Computed values

| Crystal | Case | Method | Sb-Ge bond length of the newly formed bond in the product [Å] | C-Ge bond length of the newly formed bond in the product [Å] |
|---|---|---|---|---|
| otherwise H-covered Ge(110) | reaction Sb(CH3)3(g) → Sb(CH3)2* + CH3* (dissociative adsorption) at two bonded surface atoms (bare Ge and bare Ge), 1.36 nm² cell | r2SCAN+rVV10 | 2.68 | 1.97 |